Calculated properties

Crystal, Space group, Case, Method, Remark, Result
Sc3CP(110) surface, "Cmcm, #63", 13.3 Å film, r²SCAN, -, density of states within about 0.2 eV of the Fermi level 0.779 states/eV per atom
Au8Ag, I4/mmm, -, HSE06, -, theoretical band gap 0.00 eV
Co4PtNi, Pmm2, "neutral Co-on-Ni antisite, 36-atom cell", PBEsol, -, mean outward shift of the defect site's first shell of neighbours -0.005 Å; largest shift of a host atom 0.011 Å
Ba2CaTaO6, C2/m, "(010) surface, 8.9 Å film", HSE06, doubtful: it includes the strain energy of another functional's geometry, surface energy 1.00 J/m2
Sn2Zr3Se8(110) surface, "C2/m, #12", 20.0 Å film, PBEsol, -, ionization potential 5.21 eV
Mn2Pt6Ni(010) surface, "Fmmm, #69", 11.3 Å film, PBEsol, not the ground state, surface energy 1.92 J/m2
ordered K0.5Li0.5Br, "Cmcm, #63", -, r²SCAN, -, formation energy -1.96 eV/atom
Hf4ZnN2, "P21/m, #11", "neutral interstitial H (H_i), 28-atom cell", HSE06, -, density of states within about 0.4 eV of the Fermi level 0.238 states/eV per atom
CaCoNi2Ga4, "R-3m, #166", -, PBEsol, -, bulk modulus 91 GPa
Sr2Pt2In, C2/c, "(010) surface, 11.9 Å film", r²SCAN, -, theoretical band gap 0.00 eV
Sn4BiAsP, "P21/m, #11", -, PBEsol+D3(BJ), doubtful: it includes the strain energy of another functional's geometry, formation energy -0.07 eV/atom
K2TiBr4I2(001) surface, "C2/m, #12", 18.7 Å film, MS0, doubtful: it includes the strain energy of another functional's geometry, surface energy 0.06 J/m2
Pt3Si, Pnma, "(001) surface, 13.8 Å film", BEEF-vdW, -, density of states within about 0.2 eV of the Fermi level 0.441 states/eV per atom
Cs5AgBr4(110) surface, "I4/mmm, #139", 3.6 Å film, PBEsol, -, ionization potential 3.62 eV
B2 CoGa, "Pm-3m, #221", "As-on-Co substitution (As_Co), 1 in 16", r²SCAN, -, density of states within about 0.4 eV of the Fermi level 0.411 states/eV per atom; spin polarisation near the Fermi level 3.07 %; net spin moment of the cell 10.31 μB; largest spin moment on one atom 1.020 μB
ordered Cd0.25Zn0.75S0.5Te0.5, "Cm, #8", -, PBEsol, -, theoretical gap between filled and empty levels 0.000 eV
MoPt4, "I4/m, #87", -, PBEsol, -, density of states within about 0.4 eV of the Fermi level 0.884 states/eV per atom
YNb2B6, "P6/mmm, #191", -, r²SCAN, -, theoretical band gap 0.00 eV
Mg3Y3Au2Cu, "P31m, #157", "neutral Au vacancy defect (Vac_Au), 27-atom cell", HSE06, -, density of states within about 0.4 eV of the Fermi level 0.624 states/eV per atom
SrHfPd2(110) surface, "P4/mmm, #123", 9.6 Å film, PBEsol, -, surface energy 0.96 J/m2
Pt2CuAl, "P4/mmm, #123", "neutral Al antisite on the Pt site (Al_Pt), 32-atom cell", r²SCAN, -, mean outward shift of the defect site's first shell of neighbours -0.005 Å; largest shift of a host atom 0.141 Å
ordered Sr0.75Ca0.25ZrO3, "Pm, #6", -, PBEsol, -, median energy of the optical transitions 8.025 eV; energy of mixing from SrZrO3 and CaZrO3 in the Pnma structure 6.241 meV/atom
ordered Mg0.25Cd0.75S0.5Se0.5(11-20) surface, "R3m, #160", 6.3 Å film, HSE03, -, ionization potential 6.24 eV
TaMo2Si6, "C222, #21", "neutral Ta vacancy defect (Vac_Ta), 36-atom cell, from the pure elements", PET-MAD-S 1.6 (machine-learned potential), -, formation energy 2.96 eV
Mo2GaC MAX phase, -, "Zn-on-Ga substitution (Zn_Ga), 1 in 8", vdW-DF3-opt2, -, density of states within about 0.4 eV of the Fermi level 0.587 states/eV per atom
ZrTaCo4, F-43m, "Ir substituting for Co, 1 in 16", HSE06, -, density of states within about 0.4 eV of the Fermi level 0.531 states/eV per atom; spin polarisation near the Fermi level 36.22 %; net spin moment of the cell 21.45 μB; largest spin moment on one atom 1.875 μB
IrSn2, Fm-3m, "V substituting for Sn, 1 in 16", HSE06, -, density of states within about 0.4 eV of the Fermi level 0.329 states/eV per atom
D019 Ti3Sn(10-11) surface, "P63/mmc, #194", 6.9 Å film, PBEsol, -, work function 3.54 eV
MgPt2In, "P4/mmm, #123", -, SG4, -, density of states within about 0.4 eV of the Fermi level 0.279 states/eV per atom
LaCuCdAs2, P3m1, "Zn substituting for Cu, 1 in 6", WC, doubtful: it includes the strain energy of another functional's geometry, substitution energy 0.12 eV
InAl4N4Sb, "I-4, #82", -, TPSS, -, electron effective mass 0.18 m_e
NiZn13, C2/m, "(110) surface, 12.0 Å film", r²SCAN, -, work function 4.55 eV